Simulation summary

## trigonal NaInBr4 (space group P3m1, No. 156), in the AgInBr4 lattice
PBE+D3(BJ) results
remark: doubtful: the gap is so narrow that the bands may be crossed or inverted
computed band gap Eg: 0.0 eV

## FeIr6Pt (space group P4/mmm)
MACE-MPA-0 (machine-learned potential) results
bulk modulus: 343 GPa

## orthorhombic BaTeF6 (space group Fdd2, No. 43), uniaxial strain ∥ [010]: -1%
HSE06@PBE results
computed minimum vertical band gap: 7.161 eV

## trigonal Cd2PI (space group P3m1, No. 156), uniaxial strain ∥ [11-20]: +2%
MACE-MPA-0 (machine-learned potential) results
volume per atom: 33 Å³ per atom

## orthorhombic Cs2HgS2 (space group Pbam, No. 55), +2.4% biaxial strain parallel to (010)
GLLB-SC results
electron effective mass m*: 0.68 m₀

## tetragonal Li2MnCoP2 (space group P-4m2, No. 115), (001) in-plane biaxial strain of +1%, no out-of-plane cell relaxation
MACE-MPA-0 (machine-learned potential) results
remark: without LO-TO splitting
maximum zone-center phonon frequency (no LO-TO splitting): 348 cm^-1

## 4H-Ge, +3% biaxial strain parallel to (0001)
DFT (PBEsol) results
out-of-plane strain ε⊥ for the (0001) orientation: -1.081 %

## cubic PdCuNiSn (space group F-43m, No. 216), pressure: 5 GPa
vdW-DF results
DOS near EF (about ±0.2 eV): 0.555 states/eV per atom
avg. Fermi velocity vF: 6.395 10⁵ m/s

## BSb (space group F-43m)
DFT-LDA results
bulk modulus: 112 GPa

## Sn3PbO4, sheet, +1.6% uniaxial strain in its plane, at right angles to a shortest lattice vector, other dimensions held
rSCAN results
remark: doubtful
ionisation energy: 5.7 eV

## epsilon-ZrH2
DFT-LDA results
bulk modulus: 147 GPa
measured: bulk modulus 125 GPa

## Gd6WO12 (space group R-3)
PBE+U results
enthalpy of formation: -3.6 eV/atom
measured: Gd6WO12 (phase not stated): formation enthalpy -6410.3 kJ/mol (298 K)

## tetragonal LaYAl2O6 (space group P4/mmm, No. 123), pressure: 2.5 GPa
DFT (PBE) results
ΔV/V: -1.231 %

## trigonal In2AlAs3 (space group P3m1, No. 156)
PBE+D3(BJ) results
bulk modulus: 59 GPa

## rhombohedral Y3AlO6 (space group R3, No. 146), uniaxial strain ∥ [11-20]: -2.4%
DFT (PBEsol) results
strain energy per atom: 4.372 meV atom⁻¹
σ_uniaxial (tensile > 0): -4.463 GPa

## rock-salt NbC (space group Fm-3m, No. 225)
LAK results
DOS near EF (about ±0.2 eV): 0.358 states/eV per atom
avg. Fermi velocity vF: 8.414 10⁵ m/s